Computed values

| Formula | Method | Intra-adsorbate Mo–N bond length [Å] |
|---|---|---|
| Mo/N-terminated β-Mo2N(001) with adsorbed Mo(NH2)(PF3)3 | rev-vdW-DF2 | 2.21 |